Computed values

1. rhombohedral La8PtAs3Te4 [R-3m, #166], S at the Te position (site 1 of 2), 1 in 8: r²SCAN+SOC (remark: doubtful: it includes the strain energy of another functional's geometry) substitution energy -0.5 eV
2. Zr4PtAg [P4/mmm], Al substituting for Pt, 1 in 4: PET-OMat-S (machine-learned potential) substitution energy 1.7 eV
3. triclinic Ca5Ge3O11 [P-1, #2], Sn at the Ge position (site 2 of 3), 1 in 6: r2SCAN meta-GGA substitution energy 1.5 eV
4. monoclinic NbAs2 [C2/m, #12], Co at the As position (8-fold site), 1 in 24: DFT (PBEsol) substitution energy 2.8 eV
5. PdPbF6 [R-3], Cl substituting for F, 1 in 24: DFT (PBEsol) substitution energy 1.4 eV
6. Ga2TeSe [P-6m2], As substituting for Te, 1 in 8: r²SCAN+D3(BJ) (remark: doubtful) substitution energy 0.8 eV
7. Mo2C [P-31m], Fe substituting for Mo, 1 in 18: r²SCAN+rVV10 substitution energy 0.8 eV
8. AgGaTe2 [I-42d], Se substituting for Ga, 1 in 8: AM05 (remark: doubtful: it includes the strain energy of another functional's geometry) substitution energy 2.4 eV
9. stannite-type Cu2ZnGeSe4, Al at the Zn position, 1 in 4: DFT (PBEsol) substitution energy -0.1 eV
10. tetragonal W2B [I4/mcm, #140], F at the B position, 1 in 8: DFT-LDA (remark: doubtful: it includes the strain energy of another functional's geometry) substitution energy 3.0 eV
11. L12 Pt3Sn [Pm-3m], Al substituting for Pt, 1 in 24: PET-OMat-S (machine-learned potential) substitution energy -0.7 eV
12. tetragonal VPt9Pd2 [P4/mmm, #123], Cr at the vanadium position, 1 in 4: DFT (PBEsol) (remark: doubtful) substitution energy 1.0 eV
13. trigonal InSiTe3 [P-31m, #162], Rh at the Te position, 1 in 18: r²SCAN+D3(BJ) substitution energy 1.9 eV
14. trigonal IrSn [P-3m1, #164], Ru at the Ir position, 1 in 18: HSE06 hybrid DFT (remark: doubtful: it includes the strain energy of another functional's geometry) substitution energy 0.7 eV
15. rock-salt SrO [Fm-3m], Lu substituting for Sr, 1 in 16: DFT (PBEsol) substitution energy 0.0 eV
16. hexagonal SrTa4O11 [P6322, #182], Sc at the Ta position (site 1 of 2), 1 in 8: r²SCAN+rVV10 substitution energy 4.6 eV